First-principles data

According to hybrid DFT (HSE06), SnC (space group #136) has a calculated energy gap of 1.86 eV.
According to hybrid DFT (HSE06), Be2Si2BiSb3 (space group #5) has a calculated energy gap of 0.86 eV.
At the hybrid DFT (HSE06) level, Zn3Rh2Y (space group #191) shows a calculated energy gap of 0.00 eV.
At the DFT (r2SCAN) level, CuSrLiCl5F (space group #1) shows a calculated energy gap of 0.59 eV.
According to DFT (r2SCAN), NbCs2O3F (space group #107) has a calculated energy gap of 1.99 eV.
According to DFT (PBEsol), FeNbP (space group #216) (on the lattice of NbFeAs) has a calculated energy gap of 0.51 eV.
According to hybrid DFT (HSE06), Sc3GaO (space group Pmmm) has a calculated energy gap of 0.00 eV.
At the hybrid DFT (HSE06) level, Ag3GeS4 (space group #121) shows a calculated energy gap of 0.00 eV.
According to hybrid DFT (HSE06), HgMg3Te4 (space group #215) has a calculated energy gap of 1.96 eV.
At the DFT (r2SCAN) level, NaKF2 (space group #166) shows a calculated energy gap of 4.38 eV.
According to hybrid DFT (HSE06), InS (space group #58) (remark: doubtful: the result may owe much to the strain of another method's geometry) has a calculated energy gap of 2.23 eV. In the lab, it shows a band gap of 2.07 eV (β, orthorhombic, indirect).
According to DFT (r2SCAN), BiNi2PO7 (space group #8) (on the lattice of Ni2VPO7) has a calculated energy gap of 0.95 eV.
According to N12, Sn6Cu3NiCo2 (space group #148) (at 12 GPa) has a calculated energy gap of 0.00 eV.
According to r2SCANh, Hg3CdTe4 (space group #121) (at 1 GPa) has a calculated energy gap of 0.38 eV.
At the hybrid DFT (HSE06) level, Sn2As2Te5 (space group #164) (+1% biaxial strain in the (0001) plane) shows a calculated energy gap of 0.29 eV.
According to hybrid DFT (HSE06), Sn2SeTe (space group #129) (on the lattice of Pb2SeTe) has a calculated energy gap of 0.56 eV.